Calculated properties

Crystal; System; Method; Remark; Areal density of N(film)–Pt(electrode) contacts [per nm²]; Shortest distance from a film nitrogen atom to an electrode platinum atom [Å]; ⟨d⟩ of N(film)–Pt(electrode) contacts [Å]; Areal density of Sc(film)–Pt(electrode) contacts [per nm²]; Shortest distance from a film scandium atom to an electrode platinum atom [Å]; ⟨d⟩ of Sc(film)–Pt(electrode) contacts [Å]
a shorted capacitor of wurtzite Al0.67Sc0.33N (0001) between Pt(111) electrodes; 12 cation planes thick, ordered alloy with zigzag chains of the rarer cation, fcc Pt strained to fit the film, abrupt single-domain model, at the interface that the polarization points away from; r²SCAN+rVV10; not checked against measurements; 10.9; 2.09; 2.12; 14.5; 2.66; 3.32